[DFT (PBEsol)] SnZrBa2O6 (P4/mmm, #123), (110) plane strained biaxially by -1.2% (remark: without LO-TO splitting): highest Γ-point phonon frequency = 769 cm^-1
[PET-MAD-S 1.6 (machine-learned potential)] TaTi (R-3m, #166): volume = 18 A^3/atom